Computed values

- amorphous WO$_3$ with an OH density of 4.1 nm⁻², as a model of native W oxide, reaction Ru(EtCp)2 → C14H17Ru* + H* (by C-H scission; Ru(EtCp)2 = bis(ethylcyclopentadienyl)ruthenium), 1.46 nm² cell, gas at 10 Pa: transition-state theory on rev-vdW-DF2//r2SCAN+rVV10 (remark: this method missed its lab check on sticking probabilities; a higher saddle may lie on the way; an unconfirmed saddle; an upper limit; one patch of a glass that a learned potential made; with estimated vibrations) log10 of the rate constant of the reaction from the adsorbed state in s⁻¹ (250 °C) -1.6
- amorphous 2:2:1 indium-gallium-zinc oxide, O atom (bonded to 2 In and 1 Ga; to 3 In and 1 Ga without the defect; 3.72 Å from the defect) at interstitial H (charge +1; as a hydroxyl; nearest metals In at 2.3 Å, Ga at 2.6 Å, In at 2.6 Å, In at 2.7 Å and Ga at 2.9 Å): r²SCAN (remark: not checked against measurements; a learned potential made the glass; without the cell's charged background, about 0.2 eV higher per unit of positive charge; with the core hole its sign may differ) initial-state O 1s binding-energy shift (relative to its element's mean in the defect-free film) -0.64 eV, initial-state O 1s binding-energy shift (relative to the same atom without the defect) -0.65 eV
- outward diffusive transport of O at the mixed Al–Co termination of CoAl(110), the most weakly bound atom of an adsorbed layer of 10.3 O atoms/nm² (7 per cell), with the others left on the surface, from its most stable site up to 2.15 Å deep to that on the surface: rev-vdW-DF2 + harmonic transition-state theory (remark: not checked against measurements; metastable, as a structure with another adatom moved lies lower; magnetic, but relaxed without spin) log10 of the rate constant in s⁻¹ (200 °C) 12.0, log10 of the rate constant in s⁻¹ (300 °C) 12.2, log10 of the rate constant in s⁻¹ (400 °C) 12.3
- Pbcn ZrO$_2$ (010) slab in vacuum (8 cation layers), indexed on a 5.0 × 5.6 × 5.2 Å cell, bare: one-shot HSE06 on r2SCAN+rVV10 orbitals and geometries (remark: not checked against measurements; the Pbcn crystal isn't quite a minimum; the film left that phase as it relaxed, and what it became depends on the search; the k-mesh can miss a band edge) ionisation energy (mean of both faces) 8.27 eV, electron affinity (mean of both faces) 3.08 eV, computed band gap (counting any surface states) 5.19 eV
- cubic ZnS, H–vacancy defect pair (H$_\text{i}$–V$_\text{S}$), in its lowest form at each charge: DD-r2SCAN (remark: not checked against measurements) lowest principal value of the elastic dipole (positive if it expands the crystal) (charge +1, Fermi level at the valence band top) -3.2 eV, middle principal value of the elastic dipole (positive if it expands the crystal) (charge +1, Fermi level at the valence band top) 2.6 eV, highest principal value of the elastic dipole (positive if it expands the crystal) (charge +1, Fermi level at the valence band top) 3.4 eV
- C in Fd-3m, W on C's site, neutral, 2 unpaired electrons, 1e20 defects/cm³: r2SCAN + T-matrix and Boltzmann transport (remark: this method missed its lab check; leaves out scattering by the defect's spin or reorientation) mean phonon-defect scattering rate (4 THz) 470 ns⁻¹, mean phonon-defect scattering rate (6 THz) 81 ns⁻¹, mean phonon-defect scattering rate (8 THz) 44 ns⁻¹, mean phonon-defect scattering rate (12 THz) 71 ns⁻¹, mean phonon-defect scattering rate (16 THz) 160 ns⁻¹, mean phonon-defect scattering rate (24 THz) 130 ns⁻¹
- amorphous SiO$_2$ surface with an OH density of 4.1 nm⁻², reaction [C2H3O2]* + Ti(NMe2)4 → NMe2* + [C2H3O2]Ti(NMe2)3 (Ti(NMe2)4 = tetrakis(dimethylamido)titanium) at a full inhibitor layer of acetic acid (bound by AcOH + OH* → C2H3O2* + H2O; 3.4 per nm²), less one molecule per cell,, 1.45 nm² cell: rev-vdW-DF2//r2SCAN+rVV10 (remark: not checked against measurements; one patch of a glass that a learned potential made; the separated products may be too high; the slab has a lower form) reaction energy (from the separated reactants to the separated products) -0.41 eV
- the reaction HfCpN* → HfN* + (Cp)* on Hf/N-terminated HfN(100): r2SCAN+rVV10//rev-vdW-DF2 (remark: this method puts whole depositions too far uphill; the program warned about an electronic state) reaction energy (each species adsorbed separately) 0.59 eV
- amorphous In-Zn oxide (In:Zn = 1:5), Zn atom (with a share of the trapped electrons; neighbours O at 1.98, 1.99 and 2.00 Å; nearest metal In at 2.60 Å; 2.25 Å from the defect) at interstitial H (charge -1; as a hydroxyl; nearest metals Zn at 2.3 Å, Zn at 2.3 Å, Zn at 2.6 Å, Zn at 2.7 Å and Zn at 2.9 Å): HSE06 ΔSCF on r2SCAN geometries (remark: not checked against measurements; a learned potential made the glass; it may ionize in a larger cell; metals trap two of the electrons, and in HSE06 such forms are almost never as stable as charge +1; without the cell's charged background, about 0.2 eV higher per unit of positive charge) core-level Zn 2p binding-energy shift (relative to its element's mean in the defect-free film) -0.31 eV
- 6-cation-layer α-Al$_2$O$_3$(11$\bar{2}$0) slab (corundum, R$\bar{3}$c) in vacuum, indexed on a 4.8 × 4.8 × 13.0 Å cell, with 2 × (O replaced by 2 F) on each face per 36 Å² cell: PBEsol on r2SCAN+rVV10 geometries (remark: not checked against measurements) surface energy (mean of both faces, relative to the crystal and free HF and H2O at 0 K) 0.03 J/m2, energy relative to the bulk α (corundum, R-3c) phase and free HF and H2O at 0 K 6.2 meV per cation, energy change from the bare film (per O replaced by 2 F, taking up HF and giving off H2O, negative if favorable) -2.354 eV, magnitude of the difference between its faces' vacuum levels 0.00 eV
- CH$_3$C(CH$_2$)CH$_3$(ads) → CH$_3$C(CH)CH$_3$(ads) + H(ads) on the Rh(111) surface: harmonic transition-state theory on optB88-vdW//rev-vdW-DF2 (remark: the same calculation in rev-vdW-DF2 missed its lab check on barriers) log10 of the forward rate constant in s⁻¹ (200 °C) 9.0, log10 of the forward rate constant in s⁻¹ (300 °C) 9.7, log10 of the forward rate constant in s⁻¹ (400 °C) 10.2, log10 of the backward rate constant in s⁻¹ (300 °C, per site at unit coverages) 8.3, log10 of the reaction probability per collision from the gas (300 °C) 0.0
- interstitially dissolved N at the [1$\bar{1}$0] symmetric tilt Σ3 (112) grain boundary in CsCl-type RhAl, most stable interstitial site, one solute atom per 0.87 nm²: r²SCAN (remark: not checked against measurements) segregation energy from an interstitial site in bulk RhAl (negative if bound) -2.07 eV
- La$_2$Ni$_5$C$_3$ in P4/mbm, r2SCAN structure: r2SCAN with spin–orbit coupling + Boltzmann transport with a constant mean free path (remark: the same calculation in r2SCAN missed its lab check) apparent carrier density from the size of the mean Hall coefficient at 295 K 0.157 ×10²² cm⁻³, Hall mobility at 295 K per nm of mean free path 4.65 cm²/(V s)
- HF(ads) on clean Cu(100), coverage 0.99 per nm², intact: rev-vdW-DF2 (remark: the same calculation in r2SCAN+rVV10 missed its lab check) adsorption energy (negative if bound) -0.18 eV
- unsupported 8-cation-layer (011) slab cleaved from ferroelectric o-HfO$_2$ (Pca21), polar axis c, at -3% biaxial strain, bare: LDA on r2SCAN+rVV10 geometries (remark: not checked against measurements; it may have no barrier to the lower form; only metastable) vacuum level at the polarization's positive face minus that at its negative face -1.25 eV
- ZnCl$_2$ + SiH$_2$Cl$_2$ → Zn(SiHCl$_2$)Cl + HCl silylation transition state in the gas phase, singlet path: ωB97X-D3(BJ) H-Cl distance (forming bond) 1.58 Å, H-Cl Mayer bond order (forming bond) 0.40
- amorphous 3:1:1 indium-gallium-zinc oxide, O atom (bonded to 3 In and 1 Ga; 3.34 Å from the defect) at interstitial H (charge -1; as H on metal; nearest metals Zn at 1.7 Å, In at 1.9 Å, In at 3.0 Å, In at 3.3 Å and Ga at 3.4 Å): HSE06 on r2SCAN geometries (remark: such values missed their lab check; a learned potential made the glass; usually not the lowest form at this charge) quadrupole coupling C_Q of ¹⁷O 2.21 MHz
- the gas-phase reaction SeH(SH) → SeH + SH: a collision-limit estimate on r2SCAN-D4//PBE0-D3(BJ) (remark: not checked against measurements) log10 of an upper bound on the high-pressure rate constant in s⁻¹ (200 °C) -9.3, log10 of an upper bound on the high-pressure rate constant in s⁻¹ (300 °C) -4.9, log10 of an upper bound on the high-pressure rate constant in s⁻¹ (400 °C) -1.7
- 2×1-reconstructed clean Ge(001) surface at +1.5% biaxial in-plane strain, reaction SiH3CH3(g) → SiH2CH3* + H* (dissociative adsorption) at the two atoms of one dimer (bare Ge and bare Ge), 2.64 nm² cell: transition-state theory on HSE06-D3(BJ)//r2SCAN+rVV10 (remark: r2SCAN+rVV10 missed its lab check on barriers) log10 of the rate of crossing the barrier in s⁻¹ (from the gas at 1 Torr, per free site, 300 °C) 1.0, log10 of the rate of crossing the barrier in s⁻¹ (from the gas at 1 Torr, per free site, 400 °C) 1.2, log10 of the rate of crossing the barrier in s⁻¹ (from the gas at 1 Torr, per free site, 500 °C) 1.3, log10 of the rate constant of crossing the barrier in s⁻¹ (from the adsorbed state, 300 °C) 6.4, log10 of the rate constant of crossing the barrier in s⁻¹ (from the adsorbed state, 400 °C) 7.3, log10 of the rate constant of crossing the barrier in s⁻¹ (from the adsorbed state, 500 °C) 7.9
- NbSi2 in P6222, Co on Nb's site: RPBE (remark: it's magnetic in only some functionals) local magnetic moment of the Co defect atom along the cell's 0.00 μB
- process BF$_2$Br(g) + e⁻ → BFBr(g) + F⁺(g) + 2e⁻: B2GP-PLYP-D3(BJ)//ωB97X-D3(BJ) (remark: not checked against measurements) thermochemical threshold energy at 0 K 24.48 eV
- CuBe in Pm$\bar{3}$m, r2SCAN structure: PBEsol + Boltzmann transport with a constant mean free path (remark: not checked against measurements) transverse orbital magnetoresistance Δρ/ρ (averaged over three axes, with field times mean free path at 100 T nm) 0.25 %, transverse orbital magnetoresistance Δρ/ρ (averaged over three axes, with field times mean free path at 1000 T nm) 9.5 %, longitudinal orbital magnetoresistance Δρ/ρ (averaged over three axes, with field times mean free path at 100 T nm) 0.088 %, longitudinal orbital magnetoresistance Δρ/ρ (averaged over three axes, with field times mean free path at 1000 T nm) 4.9 %
- wurtzite AlN in P6$_3$mc, Mg on the Al site, charge -1, atom: Al with 4 N at 1.84 to 1.91 Å, 3.1 Å from the defect: PBEsol ΔSCF on r2SCAN geometries (remark: such values missed their lab check, which had only other elements) core-level Al 2p binding-energy shift (relative to the perfect crystal) -0.61 eV
- substitutional N on the O site in amorphous In-Ga-O (In:Ga = 1:2), mean over sites: HISS (remark: a learned potential made the glass; not checked against measurements, and a related check on crystals missed) transition level below conduction band (+1/-1) 1.47 eV, transition level above valence band (+1/-1) 2.43 eV
- Si-N bond scission by aqueous H$_3$PO$_4$ in Si(NH$_2$)$_2$(OH)-N(SiH$_3$)$_2$ (a model cluster for Si3N4), 3 further explicit waters, etchant at 1 mol/L, associative path: r2SCAN-D4/SMD//B3LYP-D4 (remark: this method missed its lab check) Gibbs energy of the product complex relative to the separated reactants (25 °C) -37.3 kJ/mol
- gas-phase reaction SiF(OH)3 → Si(OH)3 + F: ωB97M-V//PBE0-D3(BJ) bond dissociation enthalpy at 298 K 686.0 kJ/mol, Gibbs energy of reaction at 298 K and 1 bar 644 kJ/mol, Gibbs energy of reaction at 500 K and 1 bar 615 kJ/mol, Gibbs energy of reaction at 700 K and 1 bar 587 kJ/mol
- amorphous In-Ga-O with In:Ga = 1:5, Ga atom (neighbours O at 1.83, 1.84, 1.85 and 1.86 Å; nearest metal Ga at 3.01 Å; 6.86 Å from the defect) at an O vacancy holding one H (charge 0; as H on metal; the missing O was bonded to 1 In and 2 Ga; nearest metals Ga at 1.8 Å, In at 2.1 Å, Ga at 2.7 Å, Ga at 3.5 Å and Ga at 3.6 Å): LAK on r2SCAN geometries (remark: a learned potential made the glass; it may ionize in a larger cell; this form is never the stable one in HSE06) net s spin on the atom (in its PAW sphere) 0.012 electrons, net p spin on the atom (in its PAW sphere) 0.005 electrons, net d spin on the atom (in its PAW sphere) 0.001 electrons
- TiN(111), with a full layer of O in the places of the next N, and H on one O in three, N atom (in NH3, which has no bond to the surface; bonded to 3 H; accepting an H bond from O) of reacted NH2 (turned into NH3 (with H from the slab, with no bond to the surface)), coverage 1.08 per nm²: r2SCAN ΔSCF on r2SCAN+rVV10 geometries (remark: not checked against measurements; an idealized termination; other products may be lower) initial-state part of the N 1s shift (relative to N bonded to 3 H in gaseous NH3, after adding the adsorbate-free surface's work function) 1.08 eV
- the gas-phase dissociative ionization e⁻ + HfF4(py) → HfF4⁺ + pyridine + 2 e⁻, py: pyridine: ωB97M-V//ωB97X-D3(BJ) (remark: not checked against measurements) thermochemical threshold energy at 0 K 15.17 eV
- β-Si$_3$N$_4$ (0001) facet functionalized with NH$_2$ at 6.0/nm² and NH at 6.0/nm², C atom (in C2H7GaN; bonded to 3 H and C) of the adsorbed product of the step N-GaEt2* + NH3 → N-GaEt(NH2)* + C2H6 (earlier: GaEt3 binds at N-H and loses Et as C2H6), coverage 0.67 per nm²: r2SCAN+rVV10 (remark: the product may have lower forms) bond length C-H 1.09 Å, bond length C-C 1.53 Å, height above the adsorbate-free surface's top heavy atom 2.6 Å
- 3C-SiC in F-43m, H on C's site: r²SCAN Bader charge of the H atom (defect charge +3) -0.57 e, Bader charge of the H atom (defect charge +1) -0.80 e, Bader charge of the H atom (defect charge 0) -0.81 e
- (10$\bar{1}$4) surface of CoCl$_2$, reaction Co(OCH3)2* → Co vacancy + Co(OCH3)2(g) at a top Co atom (originally bonded to 5 Cl), 1.49 nm² cell: rev-vdW-DF2//r2SCAN+rVV10 (remark: not checked against measurements) desorption energy of the etch product 2.60 eV